DFT results

## CrIr3 (Pmmn), (100) surface, 8.5 Å film
vdW-DF-C09 results
density of states within about 0.2 eV of the Fermi level: 1.099 states/eV per atom
spin polarisation near the Fermi level: 9.26 %
largest spin moment on one atom: 2.191 μB

## Hf₄SeS (P-6m2, #187), Cl dopant on a S site (Cl_S), 1 in 4
DFT-r2SCAN results
density of states within about 0.4 eV of the Fermi level: 0.518 states/eV per atom